Calculated properties

| Crystal | Symmetry | Functional | R(450 nm) [%] | R(550 nm) [%] | R(633 nm) [%] | R(650 nm) [%] |
|---|---|---|---|---|---|---|
| SrIrGe2Si | I4mm, tetragonal | r2SCAN | 41 | 54 | 64 | 65 |
| SrScZn2 | P4/mmm | r2SCAN | 54 | 51 | 53 | 53 |
| Sc6BSe5 | C2/m, monoclinic | r2SCAN | 26 | 26 | 33 | 33 |
| Ce3Ga | Pm-3m, cubic | r2SCAN | 61 | 67 | 66 | 66 |